DFT results

CF₄ on the monoclinic HfO₂(1̄11) facet, hydroxylated with 2.3 terminal and 2.3 bridging OH per nm² and carrying 2.3 H₂O per nm², coverage 0.76 per nm², intact by ωB97M-V//r²SCAN+rVV10 (remark: not checked against measurements) → energy of adsorption, negative when adsorption is favorable -0.32 eV
Ir(111) with adsorbed AlH₃(N(CH₃)₃) by rev-vdW-DF2 (remark: this method missed its lab check) → E_ad (negative = bound) -4.49 eV, formation energy w.r.t. Al(s) + CH₄(g) + NH₃(g) + H₂(g) -1.89 eV
AlMe3 adsorbed on amorphous Si2N2O with 1.7 NH2, 3.4 OH and 3.4 NH per nm², coverage 0.85 per nm², intact by ωB97M-V//r²SCAN+rVV10 (remark: not checked against measurements; one small patch, and a learned potential made the glass; counts from the monomer, though the vapour can be largely dimers; the surface is metastable, as it has a lower form) → energy of adsorption, negative when adsorption is favorable -1.38 eV
SiHMe3 adsorbed on bare β-Ga2O3(010), coverage 0.73 per nm², intact by rev-vdW-DF2//r²SCAN+rVV10 (remark: not checked against measurements; the surface is metastable, as it has a lower form; at best metastable, as a reacted form is lower in r2SCAN+rVV10) → energy of adsorption, negative when adsorption is favorable -0.97 eV
acetone adsorbed on amorphous SiO2 with 4.1 OH per nm², coverage 0.69 per nm², intact by RPBE-D3//r²SCAN+rVV10 (remark: the same calculation in r2SCAN+rVV10 missed its lab check; one small patch, and a learned potential made the glass; the surface is metastable, as it has a lower form; at best metastable, as a reacted form is lower in r2SCAN+rVV10) → energy of adsorption, negative when adsorption is favorable -1.11 eV
adsorbed PCl₃ on bare Cu(111), coverage 1.14 per nm², intact by r²SCAN+rVV10 (remark: this method missed its lab check; at best metastable, as a reacted form is lower in r2SCAN+rVV10) → energy of adsorption, negative when adsorption is favorable -1.16 eV
GaEt3 adsorbed on Ru(0001), with a full layer of H in fcc hollows, coverage 0.99 per nm², intact by vdW-DF2 (remark: not checked against measurements) → energy of adsorption, negative when adsorption is favorable -0.69 eV
NH3 adsorbed on Si0.5Ge0.5(100), with OH on each dimer's Si and H on its Ge, on alternate sides of the row, coverage 0.82 per nm², intact by HSE06-D3//r²SCAN+rVV10 (remark: not checked against measurements; one random arrangement of the alloy) → energy of adsorption, negative when adsorption is favorable -0.70 eV
adsorbed AlCl₃ on a hydroxylated α-Al₂O₃(11̄02) slab with 4.1 terminal OH and 4.1 bridging OH per square nanometre, coverage 0.82 per nm², intact by r²SCAN+rVV10 (remark: not checked against measurements; partly dissociated, with a bond stretched by over 18%; counts from the monomer, though the vapour can be largely dimers; a bond of the surface opens) → energy of adsorption, negative when adsorption is favorable -3.47 eV
Rh(CH₂CHCH₂)₃ on the (111) surface of rhodium by rev-vdW-DF2 (remark: this method missed its lab check) → E_ad (negative = bound) -1.29 eV, formation energy E_f with respect to solid rhodium and gaseous CH₄ and H₂ 9.15 eV
MgCp2 adsorbed on Si(110), with one H on each top Si atom, coverage 0.80 per nm², intact by ωB97M-V//r²SCAN+rVV10 (remark: not checked against measurements) → energy of adsorption, negative when adsorption is favorable -0.49 eV
AlMe2Cl adsorbed on fluorinated bixbyite In2O3(111), with 3.4 bridging F per nm², coverage 0.56 per nm², intact by r²SCAN+rVV10 (remark: not checked against measurements; counts from the monomer, though the vapour can be largely dimers; at best metastable, as a reacted form is lower in r2SCAN+rVV10) → energy of adsorption, negative when adsorption is favorable -2.45 eV
H2O adsorbed on Al-terminated γ-TiAl(110) by r²SCAN+rVV10//rev-vdW-DF2 (remark: the same calculation in rev-vdW-DF2 missed its lab check; the slab's lower magnetic state isn't used) → E_ad (negative = bound) -0.64 eV
butanal adsorbed on TiN(111), with a full layer of NH in the places of the next N, coverage 1.08 per nm², intact by vdW-DF2 (remark: not checked against measurements; an idealized termination) → energy of adsorption, negative when adsorption is favorable -0.46 eV
CO adsorbed on the clean anatase TiO₂(101) surface, coverage 0.86 per nm², intact by RPA+rSE@PBEsol//r²SCAN+rVV10 (remark: this method missed its lab check) → energy of adsorption, negative when adsorption is favorable -0.56 eV
NF₃ adsorbed on Cl-terminated Ge(100)-(2×1) with one Cl per dimer atom, coverage 0.78 per nm², intact by r²SCAN+rVV10 (remark: not checked against measurements; at best metastable, as a reacted form is lower in r2SCAN+rVV10) → energy of adsorption, negative when adsorption is favorable -0.17 eV
cyclo[CH(SiH3)CHCHCHCH] adsorbed on Ni/Si-terminated NiSi(111) by r²SCAN+rVV10//rev-vdW-DF2 (remark: the same calculation in rev-vdW-DF2 missed its lab check) → E_ad (negative = bound) -2.10 eV, formation energy (gas-phase references: SiH₄, CH₄, H₂) 4.66 eV
adsorbed HfCl₄ on Hf/N-terminated HfN(100) by optB88-vdW//rev-vdW-DF2 (remark: the same calculation in rev-vdW-DF2 missed its lab check; the program warned about an electronic state) → E_ad (negative = bound) -4.52 eV, formation energy E_f with respect to solid hafnium and gaseous HCl and H₂ -10.36 eV
H₂O₂ on a suspended single layer of WSe₂, coverage 0.66 per nm², intact by rev-vdW-DF2//r²SCAN+rVV10 (remark: not checked against measurements) → energy of adsorption, negative when adsorption is favorable -0.19 eV
AlMe3 adsorbed on bare Ag(111), coverage 0.87 per nm², intact by rev-vdW-DF2 (remark: the same calculation in r2SCAN+rVV10 missed its lab check; counts from the monomer, though the vapour can be largely dimers) → energy of adsorption, negative when adsorption is favorable -0.63 eV
adsorbed RuO₄ on bare Mo(110), coverage 0.89 per nm², intact by r²SCAN+rVV10 (remark: this method missed its lab check; partly dissociated, with a bond stretched by over 18%; at best metastable, as a reacted form is lower in r2SCAN+rVV10) → energy of adsorption, negative when adsorption is favorable -8.13 eV
CH3F adsorbed on β-Si3N4(0001) with 6.0 NH2 and 6.0 NH per nm², coverage 0.67 per nm², intact by r²SCAN+rVV10 (remark: not checked against measurements) → energy of adsorption, negative when adsorption is favorable -0.29 eV
Al(CH3CH(CH2)CH3)2(CH3) adsorbed on Al-terminated Al3Ti(110) by RPBE//rev-vdW-DF2 (remark: the same calculation in rev-vdW-DF2 missed its lab check; some starts fell apart, so it may be short-lived) → E_ad (negative = bound) 0.36 eV, formation energy E_f with respect to solid aluminum and gaseous CH₄ and H₂ 7.48 eV
CH₃NC(CH₃)NCH₂ adsorbed on Ru/Si-terminated CsCl-type RuSi(110) by RPBE//rev-vdW-DF2 (remark: the same calculation in rev-vdW-DF2 missed its lab check) → E_ad (negative = bound) -1.00 eV, formation energy (gas-phase references: CH₄, NH₃, H₂) 5.78 eV